{"compound": "C10F8N2", "space_group": "P2_1/c", "method": "r2SCAN+D3(BJ)", "calculated density [g cm⁻³]": 1.892, "average nearest-neighbor distance [Å]": 1.308, "length of lattice vector a [Å]": 4.609, "lattice constant b [Å]": 9.672, "c-axis length [Å]": 11.87, "conventional-cell β [degrees]": 94.98}
{"compound": "vanadium boride (V2B)", "space_group": "I4/mcm", "system": "at 20 GPa", "method": "LAK", "density of states N(E) averaged over approximately E_F ± 0.2 eV [states/eV per atom]": 0.508}
{"compound": "intermetallic ScLiIn2", "space_group": "P4/mmm", "method": "r²SCAN", "average volume per atom [Å³/atom]": 21.1}
{"compound": "HfVCSi", "space_group": "R3m", "method": "SevenNet-l3i5 (machine-learned potential)", "remark": "without LO-TO splitting", "maximum zone-center phonon frequency (no LO-TO splitting) [1/cm]": 621}
{"compound": "CaZn3Se3Te", "space_group": "R3m", "method": "r²SCAN", "enthalpy of formation [eV atom⁻¹]": -0.99}
{"compound": "intermetallic MnNi6Ga", "space_group": "P-6m2", "method": "r2SCAN+rVV10", "magnetization M [μ_B/atom]": 0.84}
{"compound": "Cu2TiSe2Te", "space_group": "Imm2", "method": "r²SCAN", "remark": "doubtful", "hole effective mass m_h* harmonically averaged over directions [m0]": 0.660}
{"compound": "Ba2TeSeS2", "space_group": "Pm", "method": "optB88-vdW", "remark": "doubtful: it includes the strain energy of another functional's geometry", "enthalpy of formation [eV atom⁻¹]": -1.62}